First-principles data

We ran r²SCAN on substitutional Bi on the Si site at the C49-TiSi2(131)/Si(111) interface (0.65×10¹⁴ per cm²) (remark: an idealized interface; this method failed its lab check) and found that its change in electron barrier height upon doping is -0.07 eV.